DFT results

OH-terminated amorphous SiO2 (4.1 OH nm⁻²), reaction O-H* + O-B(OEt)2* → (O)2B(OEt)* + EtOH (later ligand exchange; following O-H* + B(OEt)3 → O-B(OEt)2* + EtOH; the grafted B is bonded to one O of the surface), 1.45 nm² surface cell by r²SCAN+rVV10 (remark: one patch of a glass that a learned potential made; charges from the smooth valence density) => Bader charge of the reacting B atom at the transition state 2.41 e